Calculated properties

Calculations on the fcc Ir Σ7(321)[-111] symmetric tilt GB with O solute (sitting substitutionally on Ir positions, solute excess counted as 1.21 solute atoms per nm²) with LAK + Landauer transport (remark: the same calculation in r2SCAN missed its lab check on pure metals' clean boundaries; may not be converged) yield a solute-induced increase in specific grain boundary resistance of 0.031 fΩ m², a Sharvin-corrected specific resistance of 0.848 fΩ m², an average electron reflection coefficient of 62.6 % and a Landauer conductance per unit area of 0.7380 ×10¹⁵ S/m².